Simulation summary

Crystal  Case  Functional  Remark  Result
pristine molybdenum (110) substrate  Cl atom (in ClSi; bonded to Si; one of 2 alike) of reacted Si2Cl6 (split into 2 × ClSi (on Mo) and 4 × Cl (on Mo)), coverage = 0.89/nm2  RPBE ΔSCF on r2SCAN+rVV10 geometries  not checked against measurements; other products may be lower  Cl 2p3/2 binding energy shift relative to Cl bonded to Si in gas-phase Si<sub>2</sub>Cl<sub>6</sub> (work function of the adsorbate-free surface added) -2.88 eV
hydroxylated monoclinic HfO<sub>2</sub> (-111) facet with 2.3 terminal OH and 2.3 μ-OH groups per nm²  Cl atom (bonded to Hf of the surface) of reacted HfCl4 (split into Cl3Hf (on Hf and O) and Cl (on Hf)), coverage = 0.76/nm2  HSE06 ΔSCF on r2SCAN+rVV10 geometries  not checked against measurements; other products may be lower  Cl 2p3/2 XPS chemical shift referenced to the Cl atom bonded to Hf in the free HfCl<sub>4</sub> molecule -3.62 eV
pristine iridium (111) substrate  Cl atom (in Cl3Ge; bonded to Ge) of reacted GeCl4 (split into Cl3Ge (on Ir) and Cl (on Ir)), coverage = 0.98/nm2  r2SCAN ΔSCF on r2SCAN+rVV10 geometries  not checked against measurements; other products may be lower; a charge-transfer final state, so the main line may lie higher  Cl 2p3/2 binding energy shift relative to Cl bonded to Ge in gas-phase GeCl<sub>4</sub> (work function of the adsorbate-free surface added) -2.31 eV; Cl 2p3/2 BE shift due to final-state effects, referenced to Cl bound to Ge in GeCl<sub>4</sub> vapor (WF of the adsorbate-free surface added to the BE) -2.35 eV
clean NiAl(110) surface  Cl atom (bonded to Ni and 2 Al of the surface) of reacted PCl3 (split into P (on Al and Ni) and 3 × Cl (on Al and Ni)), coverage = 1.08/nm2  r2SCAN ΔSCF on r2SCAN+rVV10 geometries  not checked against measurements; other products may be lower  Cl 2p3/2 binding energy shift relative to Cl bonded to P in gas-phase PCl<sub>3</sub> (work function of the adsorbate-free surface added) -2.72 eV; initial-state contribution to the Cl 2p3/2 core-level shift relative to Cl bonded to P in gas-phase PCl<sub>3</sub>, with the work function of the adsorbate-free surface added 0.14 eV; Cl 2p3/2 BE shift due to final-state effects, referenced to Cl bound to P in PCl<sub>3</sub> vapor (WF of the adsorbate-free surface added to the BE) -2.86 eV
SiO<sub>2</sub>(101) (α-cristobalite, single SiOH: 4.9 nm⁻²)  Cl atom (in AlCl3HHfO2; bonded to Hf; one of 2 alike) of the adsorbed product of the step Al-O-H* + HfCl4 → Al-O-HfCl3* + HCl (earlier: AlMe3 monomer binds at O-H and loses Me as CH4, then H2O replaces the grafted group's Me with OH, releasing CH4 (twice)), coverage = 0.61/nm2  PBEsol ΔSCF on r2SCAN+rVV10 geometries  not checked against measurements; the product may have lower forms  Cl 2p3/2 XPS chemical shift referenced to the Cl atom bonded to Hf in the free HfCl<sub>4</sub> molecule -1.81 eV
amorphous InGaZnO<sub>4</sub> with 6.9 OH groups/nm²  Cl atom (bonded to Ta, and to Zn of the surface) of intact adsorbed TaCl5, coverage = 0.86/nm2  PBEsol ΔSCF on r2SCAN+rVV10 geometries  not checked against measurements; one small patch, and a learned potential made the glass; the surface is metastable, as it has a lower form; at best metastable, as a reacted form is lower; a bond of the surface opens  Cl 2p3/2 binding energy shift vs. Ta-bonded Cl in gaseous TaCl<sub>5</sub> (Cl–Ta bond length 2.32 Å) -1.89 eV
(2×2)-O/Ru(0001) (0.25 ML, hcp hollow)  Cl atom (in ClHSi; bonded to Si, and to Ru of the surface) of reacted SiH3Cl (split into ClHSi (on O and Ru) and 2 × H (on Ru)), coverage = 0.99/nm2  RPBE ΔSCF on r2SCAN+rVV10 geometries  not checked against measurements; other products may be lower  Cl 2p3/2 binding energy shift relative to Cl bonded to Si in gas-phase SiH<sub>3</sub>Cl (work function of the adsorbate-free surface added) -2.22 eV
pristine p(2×2)-reconstructed Si(100) with buckled dimers  Cl atom (bonded to Si of the surface; one of 2 alike) of reacted MoOCl4 (split into Cl2MoO (on Si) and 2 × Cl (on Si)), coverage = 0.85/nm2  r2SCAN ΔSCF on r2SCAN+rVV10 geometries  not checked against measurements; other products may be lower  Cl 2p3/2 XPS chemical shift referenced to the Cl atom bonded to Mo in the free MoOCl<sub>4</sub> molecule -1.77 eV; initial-state contribution to the Cl 2p3/2 core-level shift relative to Cl bonded to Mo in gas-phase MoOCl<sub>4</sub> -0.50 eV; final-state contribution to the Cl 2p3/2 core-level shift relative to Cl bonded to Mo in gas-phase MoOCl<sub>4</sub> -1.27 eV